Computed values

amorphous InGaZnO₄ cooled from the melt at 3 K/ps, Zn atom (bonded to 4 O; 3.60 Å from the defect) at an O vacancy holding one H (charge -1; as H on metal; the missing O was bonded to 2 Ga and 1 Zn; nearest metals Ga at 1.6 Å, Zn at 1.7 Å, Ga at 2.1 Å, Ga at 3.1 Å and Zn at 3.5 Å)
functional: r2SCAN
remark: such values missed their lab check; a learned potential made the glass; it may ionize in a larger cell; metals trap two of the electrons, and in HSE06 such forms are almost never as stable as charge +1
quadrupole coupling C_Q of ⁶⁷Zn: -18.7 MHz
field-gradient asymmetry η: 0.58